Relaxed structures from a DFT study of the aqueous oxidation of the Ge-Ge bond of GeH(GeH3)(OH)-GeH3 (a cluster model of germanium) by H2O2 with NH3; 3 further explicit waters, its parts already together

They can include metastable forms and fragments. Learned potentials proposed many of the starting structures.

The reactants' complex (3 Ge, 19 H, 1 N and 6 O atoms, singlet), relaxed in B3LYP-D4 in a continuum of water:
29
pbc="F F F"
O 0.777 0.687 1.144
Ge 0.692 -1.161 1.214
Ge -1.651 -1.831 1.043
Ge 2.192 -1.995 -0.53
O 0.331 1.46 -1.422
O -0.715 2.426 -1.654
N -0.529 -0.633 -2.789
O -1.246 1.825 2.524
O 3.46 1.344 1.271
O -2.614 1.845 0.154
H 0.565 1.004 0.227
H 1.246 -1.43 2.63
H -2.461 -1.284 2.236
H -2.278 -1.297 -0.261
H -1.746 -3.37 1.038
H 2.762 -0.796 -1.313
H 1.437 -2.914 -1.511
H 3.36 -2.789 0.088
H 0.015 0.636 -1.967
H -1.403 2.194 -0.966
H -1.193 -1.164 -2.22
H 0.216 -1.281 -3.055
H -1.016 -0.369 -3.648
H -0.991 2.718 2.802
H -0.436 1.442 2.096
H 3.824 0.811 0.549
H 2.494 1.143 1.251
H -2.186 1.847 1.048
H -2.906 0.93 0.021

The products' complex (3 Ge, 19 H, 1 N and 6 O atoms, singlet), relaxed in B3LYP-D4 in a continuum of water:
29
pbc="F F F"
O -0.659 1.027 -1.342
Ge -1.754 -0.069 -0.423
Ge -2.035 -2.186 -1.604
Ge -1.312 -1.63 2.403
O -0.868 -0.365 1.154
O 1.909 -0.808 0.736
N 1.288 -0.386 -2.558
O 0.689 2.974 0.006
O 3.035 1.595 -0.203
O -0.093 1.926 2.456
H 0.07 0.506 -1.828
H -2.983 0.788 -0.073
H -3.103 -3.043 -0.902
H -2.472 -1.896 -3.051
H -0.689 -2.932 -1.605
H -2.798 -1.438 2.746
H -0.384 -1.323 3.583
H -1.042 -3.003 1.769
H 0.956 -0.602 0.833
H 2.317 0.028 0.419
H 1.736 -0.927 -1.814
H 2.016 0.183 -2.994
H 0.965 -1.051 -3.264
H 0.434 2.751 0.93
H 0.166 2.322 -0.525
H 3.677 1.969 0.418
H 2.231 2.172 -0.12
H -0.408 1.102 2.008
H -0.89 2.317 2.845

An intermediate (3 Ge, 19 H, 1 N and 6 O atoms, singlet), relaxed in B3LYP-D4 in a continuum of water:
29
pbc="F F F"
O -1.52 1.519 -1.601
Ge -0.215 0.947 -0.239
Ge -0.058 3.108 0.882
Ge -1.622 -0.78 0.78
O 1.338 0.094 1.125
O 2.621 0.758 0.949
N 1.848 -2.182 -0.239
O -1.654 -0.566 -3.236
O 0.587 0.477 3.668
O -0.245 -2.611 -2.098
H -2.378 1.734 -1.204
H 0.807 0.613 -1.341
H -1.439 3.469 1.475
H 0.321 4.228 -0.114
H 0.968 3.131 2.037
H -2.401 -0.178 1.972
H -2.662 -1.295 -0.238
H -0.829 -1.993 1.31
H 1.658 -1.305 0.343
H 2.552 1.526 1.542
H 1.076 -2.314 -0.935
H 2.741 -2.087 -0.733
H 1.896 -3.003 0.372
H -1.272 -0.28 -4.079
H -1.638 0.249 -2.649
H 0.867 0.326 2.722
H 0.321 1.408 3.689
H -0.928 -3.143 -1.662
H -0.738 -1.849 -2.498
